DFT results

formula; system; functional; remark; interaction energy (3 Å apart) [eV]
K–Bi pair (neutral atoms, isolated); lowest electronic state found, relative to the separate atoms; scalar-relativistic r²SCAN; "not checked against measurements; lacks spin-orbit coupling, which matters here"; -0.912